{"formula": "Ga2SnGeSe2", "sg": "Cm", "xc": "SevenNet-l3i5 (machine-learned potential)", "remark": "doubtful: it includes the strain energy of another functional's geometry", "mixing enthalpy with respect to R-3m GaGeSe and R-3m GaSnSe [meV per atom]": 2.372}
{"formula": "NbGa", "sg": "Cmcm", "case": "(010) in-plane biaxial strain of -1.5%", "xc": "PBEsol", "remark": "doubtful: the average over energy may be far from the value at the Fermi level itself, and can even change the other way", "density of states N(E) averaged over approximately EF ± 0.2 eV [states/eV per atom]": 0.261}
{"formula": "PtGeSi", "sg": "Imm2", "xc": "OFR2", "E_f [eV per atom]": 0.04}
{"formula": "Ni2Al3", "sg": "P63/mmc", "xc": "PET-OMAD-S (machine-learned potential)", "atomic volume [Å3/atom]": 14.6}
{"formula": "BaAg2SiSe2S2", "sg": "Fmm2", "xc": "HSE06", "average S nearest-neighbor distance [Å]": 2.121}
{"formula": "Ti4IrAg", "sg": "P4/mmm", "xc": "r2SCAN", "bulk resistivity × MFP, c direction [10⁻¹⁶ Ω m²]": 27.12}
{"formula": "Hf3TaIn8", "sg": "I4/mmm", "xc": "PBEsol", "density of states N(E) averaged over approximately EF ± 0.4 eV [states/eV per atom]": 0.576, "maximum zone-centre phonon frequency ω_max of the modelled cell [cm^-1]": 166.5, "mixing enthalpy with respect to P4/mmm HfIn2 and P4/mmm TaIn2 [meV per atom]": -0.445}
{"formula": "HgZn3SeTe2S", "sg": "Pm", "xc": "Stillinger-Weber (force field)", "bulk modulus B0 [GPa]": 72}
{"formula": "FrZnI3", "sg": "P63/mmc", "xc": "HSE06", "E_f [eV per atom]": -1.11}
{"formula": "Rb2PbCd2Te4", "sg": "C2/m", "xc": "HSE06", "theoretical band gap [eV]": 1.85}
{"formula": "MnIn", "sg": "P6/mmm", "case": "uniaxial ε_[11-20] = +2%, ε⊥ = 0", "xc": "PBEsol", "net spin moment [Bohr magnetons per atom]": 1.40}
{"formula": "CaScCu2Pb2", "sg": "P-3m1", "xc": "r2SCAN", "lowest ω_opt(Γ) (< 0 if imaginary) [cm^-1]": 57.93}
{"formula": "AuLiCuPSe4", "sg": "I-4", "xc": "mTASK", "remark": "doubtful", "average electron effective mass [m_0]": 0.20}
{"formula": "Al4GaN5", "sg": "Immm", "case": "-1.2% biaxial strain in the (001) plane", "xc": "vdW-DF-cx", "theoretical minimum direct energy gap [eV]": 3.407}
{"formula": "AgAuCu2Sn8", "sg": "I4/mmm", "xc": "PBEsol", "bulk modulus B0 [GPa]": 72}
{"formula": "Ba2CaSrNb2O9", "sg": "P-3m1", "xc": "r2SCAN", "remark": "doubtful", "hole eff. mass (directional harmonic avg.) [m_0]": 1.884}
{"formula": "silver selenide", "sg": "Cmcm", "case": "using the Ag2S cell parameters", "xc": "evGW0@r2SCAN", "theoretical minimum direct energy gap [eV]": 1.430, "measured": "unstrained Ag2Se (orthorhombic, P212121): band gap = 0.15 eV"}
{"formula": "Y3LuB4", "sg": "Cm", "xc": "PBEsol", "atomic volume [Å3/atom]": 17.3}
{"formula": "YZr2Ni2", "sg": "I4/mmm", "case": "using the YTa2Ni2 cell parameters", "xc": "N12", "density of states N(E) averaged over approximately EF ± 0.2 eV [states/eV per atom]": 1.361}
{"formula": "Li2LuYSe4", "sg": "P2/m", "xc": "PET-MAD-S 1.6 (machine-learned potential)", "E_f [eV per atom]": -1.95}
{"formula": "PbSn2HgTe4", "sg": "P2/m", "xc": "PBEsol", "density of states N(E) averaged over approximately EF ± 0.4 eV [states/eV per atom]": 0.354, "Voigt–Reuss–Hill shear modulus [GPa]": 14.43, "VRH Young's modulus [GPa]": 39.29, "Poisson's ratio νH in the Hill approximation": 0.362, "polycrystalline longitudinal elastic wave velocity vl [km s⁻¹]": 2.914, "vt (polycrystal) [km s⁻¹]": 1.356}
{"formula": "TlInCd2F4Cl2", "sg": "I4mm", "xc": "mTASK", "average electron effective mass [m_0]": 0.55}
{"formula": "niobium", "sg": "Fddd", "xc": "PBEsol", "lattice parameter a [Å]": 2.733, "cell length b [Å]": 5.338, "c lattice constant [Å]": 9.782, "ρ [g cm⁻³]": 8.649, "mean NN distance [Å]": 2.733, "d_min(Nb–first shell) [Å]": 2.733, "measured": "Nb (Im-3m): density = 8.6 g/cm³ (fibre)"}
{"formula": "Zr6Ti4CuAg", "sg": "I4/mmm", "xc": "PBEsol", "polycrystalline longitudinal elastic wave velocity vl [km s⁻¹]": 4.938, "vt (polycrystal) [km s⁻¹]": 2.427, "Debye temperature derived from elastic moduli [K]": 303.9}